Au2RhSr8 [C2/m, No. 12]
functional: r2SCAN
density of states within about 0.4 eV of the Fermi energy: 0.675 states/eV per atom

La3Se4 [I-43d], Zr substituting for La, 1 in 12
functional: r2SCAN
cell length a: 9.093 Å
average bond length at the dopant site (8 nearest neighbors): 3.063 Å
per-atom volume change ΔV/V_0: -0.432 %